PBE0-D3(BJ)//ωB97X-D3(BJ) gives the gas-phase dissociative ionization e⁻ + La(iPrCp)3 → La(iPrCp)2⁺ (rearranged) + iPrCp + 2 e⁻ (remark: not checked against measurements) a minimum energy thermochemically required for the reaction at 0 K of 8.27 eV.

LAK predicts that La2MgNi2 (P4/mbm) (r2SCAN structure) has a ballistic conductance per unit area across the (001) plane of 0.476 ×10¹⁵ S/m², a ballistic conductance per unit area across the (100) plane of 0.381 ×10¹⁵ S/m², a ballistic conductance per unit area across the (110) plane of 0.382 ×10¹⁵ S/m², a ballistic conductance per unit area across the (101) plane of 0.476 ×10¹⁵ S/m² and a ballistic conductance per unit area across the (111) plane of 0.466 ×10¹⁵ S/m².